Relaxed structures from a DFT study of Ba on Hf's site next to C on O's site in HfO2 (P21/c)

They can include metastable forms and reference structures, such as a clean host or a free molecule. Learned potentials proposed many of the starting structures, and made any amorphous part.

A periodic cell (BaCHf47O95, charge +2), relaxed in HSE06:
144
Lattice="-4.2463 10.3485 -5.2284 4.2463 10.3485 5.2284 11.134 -5.1742 -5.2284" pbc="T T T"
Hf 7.831 7.55 -8.909
O 6.167 6.499 -8.058
O 6.504 3.713 -7.909
O 6.706 9.126 -7.744
O 8.566 1.553 -7.195
O 3.421 6.888 -7.049
O 8.538 7.195 -7.03
Hf 5.037 2.795 -6.77
Hf -0.02 7.965 -6.754
Hf 5.187 7.898 -6.731
Hf 7.31 0.145 -6.408
Ba 7.767 5.08 -6.414
Hf 2.21 5.391 -6.337
Hf 2.248 10.517 -6.279
Hf 7.369 10.556 -6.306
O 9.133 9.6 -6.071
O 3.887 4.299 -6.027
O 3.946 9.431 -6
O 9.038 -0.873 -5.932
O -1.241 9.388 -5.933
O 10.916 -3.857 -5.376
O 0.646 6.515 -5.352
O 5.839 1.217 -5.288
O 10.99 1.261 -5.334
O 10.826 6.512 -5.326
O 0.644 11.658 -5.313
O 5.762 11.675 -5.342
O 10.897 11.7 -5.332
O 5.73 6.549 -5.227
O 6.069 3.682 -5.067
O 1.13 9.026 -5.118
O 6.301 9.033 -5.121
C 8.905 2.513 -4.884
O 8.314 1.368 -4.624
O 2.996 11.243 -4.466
O 2.934 6.038 -4.434
O -2.164 11.213 -4.4
O 8.077 11.24 -4.431
Hf 4.665 4.995 -4.173
Hf 9.778 10.127 -4.152
Hf 9.916 -0.291 -4.108
O 8.177 5.941 -4.063
Hf -0.457 10.128 -4.118
Hf 4.695 10.099 -4.144
Hf 9.793 15.312 -4.128
Hf 9.968 5.207 -3.972
O 8.695 3.346 -3.925
Hf 12.054 2.373 -3.71
Hf 6.896 7.508 -3.686
Hf 1.811 7.558 -3.723
Hf 12.107 7.624 -3.687
Hf 1.78 12.719 -3.71
Hf 6.875 12.724 -3.681
Hf 11.979 12.703 -3.728
Hf 6.579 2.354 -3.613
O -1.561 13.839 -3.482
O 3.499 13.792 -3.451
O 8.558 -1.56 -3.369
O 3.5 3.453 -3.378
O 3.495 8.642 -3.399
O 8.64 8.607 -3.425
O 8.463 13.9 -3.37
O -1.791 8.835 -3.106
O 10.42 1.292 -2.758
O 5.227 1.21 -2.682
O 0.218 6.42 -2.74
O 5.323 6.394 -2.673
O 10.433 11.542 -2.723
O 0.189 11.594 -2.703
O 5.31 11.582 -2.723
O 5.336 16.78 -2.736
O 10.564 6.516 -2.63
O 5.787 -1.258 -2.498
O 0.701 3.925 -2.49
O 5.81 3.88 -2.481
O 10.809 3.943 -2.49
O 0.679 9.052 -2.525
O 5.81 9.067 -2.508
O 10.945 9.077 -2.506
O 0.737 14.304 -2.523
O 5.766 14.268 -2.498
O 7.665 1.69 -1.946
O 2.537 17.209 -1.865
O 2.5 1.702 -1.785
O 12.725 1.76 -1.838
O 2.518 6.888 -1.825
O 12.833 6.887 -1.817
O 2.507 12.04 -1.834
O 7.622 12.025 -1.819
O 7.593 6.963 -1.717
Hf -0.815 7.781 -1.584
Hf -0.86 13.225 -1.562
Hf -0.859 2.802 -1.503
Hf 4.182 2.794 -1.471
Hf 4.24 7.97 -1.518
Hf 9.323 7.983 -1.497
Hf 4.223 13.141 -1.54
Hf 9.396 2.732 -1.444
Hf 1.315 0.198 -1.078
Hf 1.404 5.367 -1.095
Hf 6.463 5.391 -1.08
Hf 1.323 10.552 -1.108
Hf 6.423 10.553 -1.088
Hf 1.348 15.764 -1.088
Hf 11.619 5.424 -1.024
O 8.197 4.28 -0.917
O 3.083 4.324 -0.789
O 13.271 4.278 -0.765
O 3.005 9.448 -0.785
O 8.169 9.488 -0.796
O 3.035 14.618 -0.789
O 4.894 6.518 -0.095
O 9.997 6.502 -0.1
O 4.868 11.678 -0.119
O 0.027 9.069 0.024
O 0.265 3.83 0.129
O 5.381 3.838 0.104
O 10.469 3.83 0.117
O 5.341 9.028 0.108
O 10.502 9.011 0.11
O 0.268 14.213 0.123
O 5.363 14.188 0.11
O 0.242 19.378 0.073
O 2.158 16.495 0.72
O 7.194 6.017 0.798
O 2.118 6.086 0.809
O 12.338 6.108 0.788
O 2.029 11.236 0.778
O 7.197 11.229 0.793
Hf 3.816 15.316 1.046
Hf 3.845 4.99 1.099
Hf 8.92 4.969 1.083
Hf 8.874 10.091 1.077
Hf 3.786 10.159 1.081
Hf 6.008 7.541 1.52
Hf 6.03 12.732 1.531
Hf 11.157 7.575 1.556
O 7.709 8.633 1.825
O 2.545 8.708 1.832
O 2.616 13.887 1.863
O 4.434 6.464 2.519
O 4.441 11.626 2.484
O 4.901 9.103 2.704
Hf 3.348 7.994 3.7

A periodic cell (BaCHf47O95, charge +2), relaxed in DD-r2SCAN (22% exact exchange):
144
Lattice="-4.2408 10.328 -5.2028 4.2408 10.328 5.2028 11.0645 -5.164 -5.2028" pbc="T T T"
Hf 7.764 7.54 -8.871
O 6.109 6.485 -8.017
O 6.46 3.713 -7.87
O 6.654 9.115 -7.718
O 8.495 1.561 -7.154
O 3.372 6.891 -7
O 8.446 7.219 -6.973
Hf 5.001 2.786 -6.738
Hf -0.037 7.943 -6.726
Hf 5.146 7.88 -6.7
Hf 7.253 0.143 -6.379
Ba 7.75 5.068 -6.394
Hf 2.183 5.375 -6.309
Hf 2.217 10.491 -6.251
Hf 7.313 10.533 -6.282
O 9.091 9.611 -6.068
O 3.871 4.31 -6.019
O 3.921 9.427 -5.987
O 8.986 -0.861 -5.922
O -1.239 9.39 -5.929
O 10.841 -3.846 -5.348
O 5.788 1.219 -5.262
O 10.918 1.26 -5.311
O 0.625 6.502 -5.326
O 10.736 6.497 -5.299
O 0.618 11.637 -5.285
O 5.712 11.653 -5.316
O 10.822 11.677 -5.305
O 5.687 6.535 -5.205
O 6.043 3.674 -5.051
O 1.113 9.001 -5.099
O 6.262 9.012 -5.105
C 8.847 2.501 -4.849
O 8.258 1.354 -4.595
O 2.895 6.001 -4.395
O -2.186 11.167 -4.357
O 2.952 11.198 -4.427
O 8.008 11.193 -4.393
Hf 4.639 4.986 -4.157
Hf 9.855 -0.286 -4.095
Hf -0.464 10.109 -4.104
Hf 4.662 10.081 -4.128
Hf 9.719 10.11 -4.136
Hf 9.737 15.284 -4.109
O 8.097 5.897 -4.011
O 8.648 3.322 -3.88
Hf 9.896 5.19 -3.944
Hf 11.982 2.372 -3.695
Hf 1.793 7.542 -3.709
Hf 6.85 7.497 -3.673
Hf 12.029 7.608 -3.673
Hf 1.756 12.696 -3.694
Hf 6.829 12.701 -3.668
Hf 11.908 12.678 -3.716
Hf 6.536 2.351 -3.597
O 3.486 13.742 -3.456
O -1.543 13.776 -3.493
O 8.512 -1.567 -3.368
O 3.49 3.421 -3.385
O 3.483 8.603 -3.403
O 8.605 8.564 -3.434
O 8.43 13.848 -3.379
O -1.78 8.799 -3.114
O 5.189 1.206 -2.666
O 10.354 1.289 -2.746
O 0.206 6.402 -2.728
O 5.283 6.381 -2.661
O 10.364 11.52 -2.709
O 0.168 11.565 -2.685
O 5.269 11.556 -2.71
O 5.296 16.744 -2.72
O 10.494 6.499 -2.614
O 5.756 -1.253 -2.491
O 0.696 3.917 -2.489
O 5.776 3.876 -2.475
O 10.765 3.934 -2.485
O 0.673 9.034 -2.518
O 5.782 9.052 -2.505
O 10.888 9.063 -2.503
O 5.737 14.241 -2.495
O 0.729 14.275 -2.518
O 7.612 1.695 -1.924
O 2.465 1.722 -1.758
O 12.64 1.78 -1.812
O 2.484 6.896 -1.798
O 12.75 6.89 -1.796
O 2.471 12.037 -1.807
O 7.561 12.028 -1.792
O 2.504 17.195 -1.845
O 7.533 6.976 -1.689
Hf -0.814 7.762 -1.58
Hf -0.864 13.195 -1.555
Hf -0.859 2.792 -1.501
Hf 4.157 2.786 -1.465
Hf 4.217 7.95 -1.514
Hf 9.274 7.964 -1.491
Hf 4.199 13.109 -1.537
Hf 9.345 2.726 -1.443
Hf 1.303 0.194 -1.077
Hf 1.393 5.352 -1.095
Hf 6.429 5.378 -1.082
Hf 1.308 10.527 -1.105
Hf 6.39 10.529 -1.088
Hf 1.336 15.728 -1.09
Hf 11.558 5.409 -1.021
O 8.168 4.291 -0.934
O 3.084 4.34 -0.81
O 13.221 4.292 -0.784
O 3.001 9.45 -0.803
O 8.147 9.497 -0.818
O 3.034 14.608 -0.809
O 4.863 6.506 -0.095
O 9.941 6.494 -0.096
O 4.837 11.656 -0.118
O 0.023 9.05 0.02
O 0.27 3.821 0.118
O 5.362 3.827 0.096
O 10.425 3.823 0.108
O 5.32 9.008 0.098
O 10.459 8.993 0.104
O 0.272 14.179 0.113
O 5.345 14.155 0.099
O 0.247 19.335 0.066
O 2.14 16.444 0.724
O 2.092 6.045 0.825
O 7.146 5.982 0.807
O 12.268 6.078 0.798
O 2 11.189 0.79
O 7.145 11.18 0.807
Hf 3.803 15.286 1.036
Hf 3.829 4.98 1.091
Hf 8.879 4.961 1.076
Hf 3.771 10.141 1.072
Hf 8.835 10.074 1.07
Hf 5.982 7.528 1.506
Hf 11.105 7.561 1.545
Hf 6.004 12.709 1.518
O 7.696 8.588 1.787
O 2.556 8.665 1.799
O 2.619 13.838 1.83
O 4.413 6.447 2.506
O 4.419 11.6 2.472
O 4.892 9.086 2.683
Hf 3.343 7.973 3.679

A periodic cell (BaCHf47O95, charge +2), relaxed in r2SCAN:
144
Lattice="-4.2421 10.3633 -5.2226 4.2421 10.3633 5.2226 11.0983 -5.1817 -5.2226" pbc="T T T"
Hf 7.794 7.562 -8.906
O 6.133 6.504 -8.047
O 6.489 3.724 -7.898
O 6.684 9.145 -7.745
O 8.527 1.564 -7.182
O 3.393 6.916 -7.023
O 8.476 7.246 -6.999
Hf 5.023 2.799 -6.762
Hf 5.172 7.909 -6.724
Hf -0.025 7.977 -6.749
Hf 7.277 0.148 -6.404
Ba 7.784 5.084 -6.42
Hf 2.196 5.399 -6.334
Hf 2.233 10.532 -6.277
Hf 7.337 10.575 -6.309
O 9.118 9.644 -6.093
O 3.888 4.326 -6.046
O -1.233 9.425 -5.956
O 3.939 9.46 -6.014
O 9.015 -0.864 -5.948
O 10.87 -3.858 -5.369
O 5.803 1.225 -5.288
O 10.948 1.263 -5.331
O 0.63 6.526 -5.347
O 10.765 6.519 -5.323
O 0.625 11.677 -5.308
O 5.728 11.694 -5.337
O 10.851 11.718 -5.329
O 5.707 6.555 -5.228
O 6.069 3.689 -5.07
O 1.127 9.032 -5.115
O 6.288 9.042 -5.123
C 8.877 2.512 -4.874
O 8.28 1.355 -4.613
O 2.911 6.022 -4.409
O -2.182 11.206 -4.371
O 2.966 11.233 -4.439
O 8.034 11.231 -4.408
Hf 4.658 4.999 -4.171
Hf 9.747 10.139 -4.151
Hf 9.884 -0.291 -4.109
Hf -0.456 10.139 -4.118
Hf 4.682 10.11 -4.142
Hf 9.767 15.332 -4.123
Hf 9.931 5.208 -3.96
O 8.125 5.92 -4.027
O 8.678 3.338 -3.895
Hf 12.015 2.375 -3.711
Hf 6.87 7.518 -3.688
Hf 1.8 7.564 -3.723
Hf 12.063 7.63 -3.688
Hf 1.765 12.735 -3.71
Hf 6.848 12.74 -3.683
Hf 11.938 12.716 -3.732
Hf 6.555 2.355 -3.611
O -1.544 13.825 -3.508
O 3.497 13.789 -3.471
O 8.536 -1.576 -3.386
O 3.501 3.433 -3.401
O 3.497 8.63 -3.42
O 8.627 8.595 -3.447
O 8.452 13.895 -3.395
O -1.779 8.826 -3.132
O 10.38 1.291 -2.756
O 5.201 1.209 -2.68
O 0.206 6.424 -2.739
O 5.297 6.402 -2.673
O 0.169 11.605 -2.699
O 5.28 11.594 -2.721
O 10.388 11.558 -2.724
O 5.309 16.8 -2.732
O 10.52 6.524 -2.624
O 5.776 -1.257 -2.498
O 0.705 3.932 -2.495
O 5.797 3.89 -2.485
O 10.798 3.949 -2.49
O 0.683 9.067 -2.525
O 5.804 9.082 -2.512
O 10.92 9.093 -2.511
O 0.739 14.325 -2.527
O 5.757 14.29 -2.501
O 7.633 1.702 -1.927
O 2.475 1.728 -1.762
O 12.675 1.787 -1.817
O 2.495 6.921 -1.802
O 12.784 6.915 -1.799
O 2.48 12.08 -1.812
O 7.582 12.068 -1.796
O 2.514 17.255 -1.848
O 7.557 6.997 -1.694
Hf -0.813 7.792 -1.583
Hf -0.862 13.243 -1.56
Hf -0.857 2.808 -1.504
Hf 4.172 2.799 -1.471
Hf 4.231 7.982 -1.518
Hf 9.298 7.997 -1.494
Hf 4.212 13.159 -1.541
Hf 9.372 2.74 -1.449
Hf 1.306 0.201 -1.083
Hf 1.397 5.375 -1.1
Hf 6.445 5.4 -1.086
Hf 1.312 10.567 -1.11
Hf 6.402 10.57 -1.094
Hf 1.339 15.787 -1.095
Hf 11.585 5.433 -1.025
O 8.185 4.305 -0.937
O 13.252 4.308 -0.79
O 3.091 4.354 -0.815
O 3.011 9.485 -0.811
O 8.163 9.529 -0.822
O 3.041 14.66 -0.815
O 4.87 6.528 -0.098
O 9.96 6.517 -0.097
O 4.844 11.697 -0.119
O 0.03 9.078 0.023
O 0.273 3.834 0.122
O 5.378 3.84 0.097
O 10.452 3.836 0.111
O 5.336 9.038 0.101
O 10.485 9.025 0.107
O 0.275 14.227 0.114
O 5.36 14.204 0.103
O 0.251 19.402 0.069
O 2.143 16.497 0.73
O 7.163 6.003 0.813
O 2.098 6.066 0.83
O 12.295 6.097 0.806
O 2.006 11.227 0.795
O 7.161 11.219 0.813
Hf 3.812 15.334 1.041
Hf 3.84 4.992 1.096
Hf 8.9 4.973 1.082
Hf 8.853 10.105 1.075
Hf 3.781 10.172 1.078
Hf 5.991 7.549 1.511
Hf 6.014 12.749 1.523
Hf 11.125 7.583 1.55
O 7.709 8.617 1.792
O 2.558 8.695 1.802
O 2.623 13.883 1.833
O 4.415 6.469 2.514
O 4.422 11.639 2.48
O 4.903 9.118 2.695
Hf 3.348 8.006 3.695
